- LaY2Zn6Al6 in Fmmm: r2SCAN meta-GGA Debye temperature ΘD from the average sound velocity 400.9 K
- anatase TiO2 in I41/amd: MACE-MPA-0 (machine-learned potential) Debye temperature ΘD from the average sound velocity 567.2 K [expt.: TiO2 (phase not stated): Debye temperature 782 K]
- Sr2SiO4 in #139: DFT-LDA Debye temperature ΘD from the average sound velocity 605.3 K
- BaB2HfO6 in #148: DFT (PBEsol) Debye temperature ΘD from the average sound velocity 387.7 K
- La2Zr2O7 in C2/m: DFT (PBEsol) Debye temperature ΘD from the average sound velocity 278.7 K
- MgS in #160: DFT (PBEsol) Debye temperature ΘD from the average sound velocity 349.4 K
- V2Al in #139: HSE06 hybrid DFT Debye temperature ΘD from the average sound velocity 618.7 K
- Ir2PtNi in #123: MACE-MPA-0 (machine-learned potential) Debye temperature ΘD from the average sound velocity 354.1 K